Simulation summary

Compound & Method & Barrier height for electrons going from In$_{0.5625}$Ga$_{0.4375}$As to In$_{0.5}$Al$_{0.4375}$Ga$_{0.0625}$As [eV] & Barrier height for holes going from In$_{0.5625}$Ga$_{0.4375}$As to In$_{0.5}$Al$_{0.4375}$Ga$_{0.0625}$As [eV] & Calculated band gap of In$_{0.5625}$Ga$_{0.4375}$As [eV] & Calculated band gap of In$_{0.5}$Al$_{0.4375}$Ga$_{0.0625}$As [eV] \\
\hline
In0.5625Ga0.4375As/In0.5Al0.4375Ga0.0625As on InP(001) & HSE06 with spin–orbit coupling & 0.445 & 0.258 & 0.601 & 1.30 \\